Simulation summary

The (100) face of Ni-Cu compound Ni3Cu (C2/m) (terminated by 2 Ni over NiCu) was studied in DFT-r2SCAN, where its vacuum work function equals 4.86 eV.

Within DFT-r2SCAN, the (103) surface of YZrAs (I4/mmm) (ending in As over Y) is found to have a vacuum work function of 3.90 eV.